DFT results

With r²SCAN+rVV10//rev-vdW-DF2, we obtain for the reaction Al(N(CH3)2)Cl2* → Al(N(CH3)2)Cl* + Cl* on Al/Ir-terminated IrAl(110) (remark: the same calculation in rev-vdW-DF2 missed its lab check) a barrier height from the adsorbed reactant to the transition state of 0.34 eV and a TS energy vs. gas-phase reactant of -2.48 eV.
Calculations on manganese at the hafnium position in monoclinic HfO2 (charge 0, spin 3/2, about C1 symmetry, nucleus: Mn with 6 O at 1.84 to 2.16 Å, part of the defect and with the most spin) with r²SCAN on HSE06 geometries (remark: not checked against measurements; the sign means little, as η is near 1) yield a manganese-55 quadrupolar coupling constant of 15.0 MHz.
Calculations on the etch step (*Si)2(*SiF)GeF + HF(g) → (*Si)2GeF2 + *SiHF (HF breaking the Ge-Si dimer bond; Ge in place of the reacting Si atom) on Si(100)-(2×1):F with one F on each dimer atom (1.18 nm² cell) with r²SCAN+rVV10 (remark: this method missed its lab check on barriers) yield an Ea from the adsorbed state of 1.63 eV, a TS energy relative to separated reactants of 1.15 eV and a barrier height for the reverse reaction of 1.96 eV.
Calculations on an O atom (bonded to 1 Ga and 3 Zn; 2.82 Å from the defect) at an O vacancy holding one H (charge -1; as H on metal; the missing O was bonded to 2 In and 2 Zn; nearest metals Zn at 2.1 Å, In at 2.2 Å, In at 2.3 Å, Zn at 2.3 Å and Ga at 3.4 Å) in low-density amorphous structure of InGaZnO4 at 5.24 grams per cubic centimetre with r2SCAN meta-GGA (remark: such values missed their lab check; a learned potential made the glass; it may ionize in a larger cell; metals trap two of the electrons, and in HSE06 such forms are almost never as stable as charge +1) yield a ¹⁷O quadrupolar coupling constant C_Q of -3.00 MHz and a quadrupolar asymmetry parameter ηQ of 0.54.
Calculations on isolated hafnium atom on a free-standing hexagonal BN monolayer with a single nitrogen vacancy (at the transition state for passing through) with r²SCAN+rVV10 (remark: the highest hop lies on one face, not in the crossing) yield a distortion energy of the sheet of 8.20 eV.
With HSE06 on r²SCAN+rVV10 geometries, we obtain for vacancy-compensated Ca-doped Pca2₁ HfO2, Ca on 3.12% of cation sites and vacancies on 1.56% of O sites ((111) film at +3% biaxial strain, one quasi-random Hf31CaO63 cell, lowest unconstrained path found for polarization reversal in 32 formula units) (remark: not checked against measurements) an activation barrier for ferroelectric switching of 21.2 meV per formula unit.
With rev-vdW-DF2 on r²SCAN+rVV10 geometries, we obtain for Zn single atom + V_S(top) + V_S(bottom), same column, in free-standing 1H-MoS2 monolayer (remark: the same calculation in r2SCAN+rVV10 missed its lab check) an adsorption energy at the most stable site, relative to the isolated atom (positive = bound) of 0.09 eV, an energy at the top of the pass-through barrier, relative to the atom far from the sheet of 2.68 eV, an energy at the most stable site relative to an adatom on the pristine sheet of 0.06 eV and an energy at the through-sheet saddle point with respect to an adatom on the defect-free sheet of 2.83 eV.
With PBEsol ΔSCF on r²SCAN+rVV10 geometries, we obtain for a surface Rh atom (bonded to 9 Rh, and to Cl and Mo of the adsorbate; 0.2 Å above the adsorbate-free surface's top heavy atom; one of 2 alike) beside the adsorbed product of the step MoCl5 → MoCl4* + Cl* on Rh(111) (clean surface) (coverage 1.01 per nm²) (remark: its lab check passed, but had no case like this; the product may have lower forms) a Rh 3d5/2 binding energy (referenced to the Fermi level, calibrated to one measured line) of 306.98 eV and a binding energy offset of the rhodium 3d5/2 photoemission peak from the substrate's own peak of -0.24 eV.
With B2GP-PLYP-D3(BJ)//ωB97X-D3(BJ), we obtain for the gas-phase ion-pair formation e⁻ + Mo(O)MeCl → Mo(O)Me⁺ + Cl⁻ + e⁻ (remark: not checked against measurements) a thermodynamic threshold energy at 0 K of 8.62 eV.
With r2SCAN meta-GGA, we obtain for off-center O on the Al site in Al3Zr [I4/mmm, #139] (the 4c Al site, D023 structure) (remark: not checked against measurements) a relative formation energy of O (most stable site = 0) under extreme Al-rich conditions, at which a native defect forms at no energy cost of 2.89 eV, a relative formation energy of O (most stable site = 0) under extreme Zr-rich conditions, at which a native defect forms at no energy cost of 1.17 eV and an E_f − E_f,min for O sites at mid-range chemical potentials of 1.64 eV.
Calculations on a surface O atom (bonded to Si, and to Ru of the adsorbate; accepting an H bond from O; 0.5 Å below the adsorbate-free surface's top heavy atom) beside the adsorbed product of the step O-H* + Ru(EtCp)(dmpd) → O-Ru(EtCp)* + Hdmpd (dmpd = 2,4-dimethylpentadienyl) on (101)-oriented α-cristobalite SiO2 with a single-silanol surface concentration of 4.9 × 10¹⁴ cm⁻² (coverage 0.61 per nm²) with PBEsol ΔSCF on r²SCAN+rVV10 geometries (remark: its lab check passed, but had no case like this; the product may have lower forms) yield an EB(O 1s) (adsorbate-free surface E_vac = 0, calibrated to one experimental line) of 535.97 eV and a binding energy offset of the oxygen 1s photoemission peak from the substrate's own peak of -1.97 eV.
With rev-vdW-DF2, we obtain for HCN adsorbed on Si-terminated C54-TiSi2(111) a shortest C–Si bond length between adsorbate and surface of 1.84 Å, a shortest C–Ti bond length between adsorbate and surface of 2.20 Å, a shortest N–Si bond length between adsorbate and surface of 1.77 Å, a shortest N–Ti bond length between adsorbate and surface of 2.09 Å, an intra-adsorbate C–H bond length of 1.10 Å and an intra-adsorbate C–N bond length of 1.38 Å.
Calculations on the gas-phase reaction HfCp2Cl2 + SiH(NH2)3 → HfHCpCl2 + Si(NH2)3(cyclo[CHCHCHCHCH]) (second reactant: a molecular model of a hydride on nitride; surface modeled: silicon nitride) with transition-state theory with Eckart tunneling on ωB97M-V//ωB97X-D3(BJ) (remark: not checked against measurements) yield a log10 of the bimolecular rate constant in cm³/(molecule·s) at 100 °C (high-pressure limit) of -40.1, a log10 of the bimolecular rate constant in cm³/(molecule·s) at 200 °C (high-pressure limit) of -35.0, a log10 of the bimolecular rate constant in cm³/(molecule·s) at 300 °C (high-pressure limit) of -31.7 and a log10 of the bimolecular rate constant in cm³/(molecule·s) at 400 °C (high-pressure limit) of -29.3.
With ωB97M-V/C-PCM//B3LYP-D4, we obtain for the aqueous cleavage of the Si-O bond of Si(OH)3-OSiH3 (a cluster model of SiO2) by HF with H3PO4 (3 further explicit waters, etchant at 1 mol/L, its parts already together, associative path) (remark: this method missed its lab check) a Gibbs free energy of activation ΔG‡ at 25 °C for the greatest climb from the reactants or any previously reached minimum of 58.6 kJ mol⁻¹ and a log10 of the Eyring rate constant per bond (s⁻¹) at 25 °C and 1 M preassociated etchant of 2.5.
Calculations on the Σ29 (730)[001] symmetric tilt grain boundary in bcc Nb with DFT (PBEsol) (remark: the same calculation in r2SCAN missed its lab check; may depend on the cell's size) yield a grain boundary formation energy of 1.342 J/m^2.
With HISS, we obtain for interstitial Zn in zinc-blende SiGe [F-43m] (an ordered alloy, net spin 1 μB at charge +1 and 0 μB at charge 0) (remark: such values missed their lab check) a vertical emission energy for recombination of a conduction band electron with the defect in charge state +1 of 0.57 eV, a vertical photoionisation energy for electron release from charge state 0 of 0.60 eV, an Eem^vert (h⁺ capture, initial q = 0) of 0.75 eV and a vertical optical transition energy for hole ionization at q = +1 of 0.78 eV.